First-principles data

GGA-PBEsol predicts that Mg2CdZn2Se5 [I-4m2] has a reciprocal of the direction-averaged inverse hole effective mass of 0.347 m0, a Voigt–Reuss–Hill shear modulus of 19.13 GPa, an E$_{Hill}$ of 51.40 GPa, an elastic constant C$_{11}$ of 86.60 GPa and an elastic constant C$_{12}$ of 29.43 GPa.
GGA-PBEsol gives the neutral Mn self-interstitial (Mn$_{i}$) in Zr$_6$MnSi$_2$ (zirconium manganese silicide) [No. 157] (27-atom cell, from the pure elements) a defect formation energy of 1.68 eV.
r²SCAN gives the (11$\bar{2}$0) Sc$_2$SeS surface [No. 160] (9.1 Å film) a WF of 3.22 eV.
optB88-vdW predicts that a neutral Cd-site vacancy (V$_{Cd}$) in CdKCO$_3$F [No. 188] (42-atom cell) (remark: doubtful) has a net μ$_{spin}$ per cell of 2.001 Bohr magnetons.